a Ge dangling bond (backed by two Si and one Ge) near the interface of SiO2 on relaxed Si0.75Ge0.25(001), 0.9 Å into the Si0.75Ge0.25 from interface 1, total charge 0, reaction: Ge-H → bare Ge + H in a nearby bond
functional: r²SCAN
remark: one path at one site in one model; the products have a lower arrangement; the same calculation in HSE06 missed its lab check
barrier height for the reverse reaction: 0.24 eV
reaction energy: 1.87 eV

Si(111), with one H on each top Si atom, etch step (*Si)3Si• + IF5(g) → (*Si)3SiF + IF4(g) (the dangling bond taking F from IF5), 1.15 nm² cell
functional: r²SCAN+rVV10
remark: this method missed its lab check on barriers; a state is metallic, and so sensitive to the k-mesh; semilocal DFT tends to lower or remove radicals' barriers
ΔE‡_rev (adsorbed products → TS): 2.14 eV
largest forward energy span between any two states of the reaction profile, including desorption: 0.58 eV

Ge(111) with one H on each top Ge atom, etch step (*Ge)GeI3 + I(g) → *Ge• + GeI4(g) (I• breaking the last Ge-Ge back bond), simulation cell with a 1.25 nm² cross-section parallel to the surface
functional: RPBE//r²SCAN+rVV10
remark: r2SCAN+rVV10 missed its lab check on barriers; a barrierless path may exist; its electronic state is in doubt; other bonds change too; semilocal DFT tends to lower or remove radicals' barriers
barrier for the reverse step, starting from the adsorbed products: 1.37 eV

α-quartz SiO2(10-10) with 7.6 vicinal silanols per nm², reaction O-H* + SiMe3(NMe2) → O-SiMe3* + HNMe2 (first ligand exchange), 1.31 nm² cell
functional: RPBE//r²SCAN+rVV10
remark: r2SCAN+rVV10 missed its lab check on barriers; a barrierless path may exist; a higher saddle may lie on the way; a lower path may exist; other bonds change too; the saddle covers only a later part of the step; the saddle covers only part of the step
ΔE‡_rev (adsorbed products): 1.92 eV

Si3N4 (amorphous, surface NH2: 4.3 nm⁻², surface NH: 4.3 nm⁻²), etch step (*N)3SiF + HCl(g) → (*N)2SiClF + *NH (HCl breaking the Si-N back bond), at the silicon atom that originally has one 1.61 Å Si-F bond and 1.74, 1.74 and 1.75 Å Si-N bonds, losing the 1.74 Å bond, 1.16 nm² per cell
functional: RPBE//r²SCAN+rVV10
remark: r2SCAN+rVV10 missed its lab check on barriers; a higher saddle may lie on the way; its edge-sharing tetrahedra may be unusually reactive; one patch of a glass that a learned potential made; one site of one small amorphous model; the saddle covers only a later part of the step; the saddle covers only part of the step; the surface is metastable, as it has a lower form
energy barrier for the reverse reaction: 1.53 eV

V_O near an interface of the La-doped HfO2/SiO2/Si(001) stack, 1.0 Å into the amorphous HfO2 from interface 2, the first interface of SiO2 with HfO2, total charge +1, reaction: H in the O vacancy → the vacancy + H on a nearby anion
functional: HSE06
remark: one path at one site in one model; an end point may not be fully relaxed; may include a change elsewhere in the stack; not checked against measurements
barrier height for the reverse reaction: 0.66 eV